Computed values

With HSE06-D3(BJ)//r2SCAN+rVV10 with a CCSD(T) cluster correction, we obtain for the reaction O-SnMe3* + H2O → O-SnMe2(OH)* + CH4 (co-reactant's ligand exchange; following O-H* + SnMe4 → O-SnMe3* + CH4; the grafted Sn is bonded to one O of the surface) on α-cristobalite SiO2(101) surface with 4.9 single silanol groups/nm² (lateral cell size 1.63 nm²) (remark: not checked against measurements) an initial-state adsorption energy ΔE_ads (negative if energetically favourable) of -0.71 eV, a final-state energy with the by-product desorbed, referenced to the isolated reactants of -0.82 eV, an energy change on going from infinitely separated reactants to surface-bound products, before any desorb of -0.93 eV and an E_des of the gas-phase product of 0.11 eV.